Computed values

* trigonal CaLaPt₂As₂ (P3̄m1, no. 164): DFT (r2SCAN) average volume per atom 22.0 Å^3/atom
* triclinic RbTi₂Cl₈ (P1̄, no. 2): r²SCAN+U+rVV10 average volume per atom 28.7 Å^3/atom